HSE03 run on ZrNbSn2S8 (Pm), In substituting for Sn (site 2 of 2), 1 in 8 finished: density of electronic states g(E) within roughly 0.4 eV on either side of the Fermi level = 0.171 states/eV per atom
r2SCAN+D3(BJ)-ATM run on intermetallic ScTi2Al4 (I4/mmm, no. 139) finished: density of electronic states g(E) within roughly 0.4 eV on either side of the Fermi level = 0.818 states/eV per atom
DFT-PBEsol run on AsMnOZn (P4/nmm, no. 129), neutral oxygen self-interstitial (O_i), 32-atom host supercell finished: density of electronic states g(E) within roughly 0.4 eV on either side of the Fermi level = 0.392 states/eV per atom, spin polarization P close to the Fermi level = -1.07 %, largest local magnetic moment (spin contribution) = 3.600 μB
DFT-PBEsol run on intermetallic YScInAl (F-43m, no. 216), neutral aluminum-on-yttrium antisite (AlY), 32-atom host supercell finished: density of electronic states g(E) within roughly 0.4 eV on either side of the Fermi level = 0.595 states/eV per atom
DFT-r2SCAN run on titanium telluride Ti2Te3 (R-3, no. 148) finished: density of electronic states g(E) within roughly 0.4 eV on either side of the Fermi level = 0.734 states/eV per atom
DFT-HSE06 run on Nb3MoCo8 (Cm), neutral Co vacancy (site 2 of 6), 36-atom cell finished: density of electronic states g(E) within roughly 0.4 eV on either side of the Fermi level = 0.762 states/eV per atom
r2SCAN+D3(BJ)-ATM run on scandium sulfide Sc5S2 (C2/c, no. 15) finished: density of electronic states g(E) within roughly 0.4 eV on either side of the Fermi level = 0.907 states/eV per atom
r2SCAN+SOC run on intermetallic Sc4PdGa3 (Pmm2, no. 25), niobium-on-scandium substitution (NbSc) (next to 7 Ga), substitution level 1/16 finished: density of electronic states g(E) within roughly 0.4 eV on either side of the Fermi level = 0.703 states/eV per atom
DFT-r2SCAN run on La5Si2Te (Fmmm, no. 69), neutral vacant tellurium site (VTe), 32-atom host supercell (remark: doubtful: this method may have relaxed the cell to another structure than the given one) finished: density of electronic states g(E) within roughly 0.4 eV on either side of the Fermi level = 1.005 states/eV per atom
DFT-PBEsol run on intermetallic Sr2Au4InSn3 (P-4m2, no. 115) finished: density of electronic states g(E) within roughly 0.4 eV on either side of the Fermi level = 0.395 states/eV per atom
r2SCAN+D3(BJ) run on CaRh2GaSi (I4mm), Al substituting for Ga, 1 in 5 finished: density of electronic states g(E) within roughly 0.4 eV on either side of the Fermi level = 0.378 states/eV per atom
r2SCAN+D3(BJ) run on tantalum niobium tungsten selenide TaNb2WSe8 (Pmm2, no. 25), neutral vacant niobium site (VNb) (site 1 of 2), 48-atom host supercell finished: density of electronic states g(E) within roughly 0.4 eV on either side of the Fermi level = 0.441 states/eV per atom
DFT-PBEsol run on intermetallic Au3Cu4InSn8 (P3m1, no. 156) finished: density of electronic states g(E) within roughly 0.4 eV on either side of the Fermi level = 0.403 states/eV per atom
rVV10 run on Heusler Co2FeGa finished: density of electronic states g(E) within roughly 0.4 eV on either side of the Fermi level = 0.466 states/eV per atom, spin polarization P close to the Fermi level = -1.40 %, largest local magnetic moment (spin contribution) = 2.771 μB
DFT-r2SCAN run on titanium selenide Ti3Se4 (P6_3/m, no. 176), nitrogen-on-selenium substitution (NSe) (6-fold site), substitution level 1/16 (remark: doubtful: the average over energy may be far from the value at the Fermi level itself, and can even change the other way) finished: density of electronic states g(E) within roughly 0.4 eV on either side of the Fermi level = 0.579 states/eV per atom
DFT-PBEsol run on Ta3Cu (Pm-3n), Zr substituting for Ta, 1 in 24 finished: density of electronic states g(E) within roughly 0.4 eV on either side of the Fermi level = 1.094 states/eV per atom
DFT-PBEsol run on Ir3InB (Pm-3m), neutral B vacancy, 40-atom cell finished: density of electronic states g(E) within roughly 0.4 eV on either side of the Fermi level = 0.426 states/eV per atom
DFT-HSE06 run on intermetallic YbCuBi (Cmc2_1, no. 36) finished: density of electronic states g(E) within roughly 0.4 eV on either side of the Fermi level = 0.059 states/eV per atom
DFT-PBEsol run on copper iron selenide Cu3FeSe4 (P-43m, no. 215), gallium-on-iron substitution (GaFe), substitution level 1/4 finished: density of electronic states g(E) within roughly 0.4 eV on either side of the Fermi level = 0.476 states/eV per atom, spin polarization P close to the Fermi level = 42.53 %, net spin magnetic moment per cell = 7.015 μB, largest local magnetic moment (spin contribution) = 2.404 μB
DFT-PBEsol run on Co3Ni4Al7 (Pm) finished: density of electronic states g(E) within roughly 0.4 eV on either side of the Fermi level = 0.545 states/eV per atom
DFT-HSE06 run on IrAl3 (P63/mmc), In substituting for Ir, 12.5% In finished: density of electronic states g(E) within roughly 0.4 eV on either side of the Fermi level = 0.161 states/eV per atom
DFT-HSE06 run on Mn2Co21B6 (Fm-3m), Zn substituting for Co (3-fold site), 1 in 21 (remark: doubtful: the cells may be in different spin or electronic states, so their differences needn't come from the stated change) finished: density of electronic states g(E) within roughly 0.4 eV on either side of the Fermi level = 0.228 states/eV per atom, spin polarization P close to the Fermi level = -20.29 %, net spin magnetic moment per cell = 42 μB
DFT-HSE06 run on Sc10Ga3As3 (P-62m), Si substituting for Ga, 1 in 6 finished: density of electronic states g(E) within roughly 0.4 eV on either side of the Fermi level = 0.438 states/eV per atom
DFT-r2SCAN run on Ta2W3MoN6 (Cm), neutral W-on-Ta antisite (site 2 of 2), 36-atom cell finished: density of electronic states g(E) within roughly 0.4 eV on either side of the Fermi level = 0.464 states/eV per atom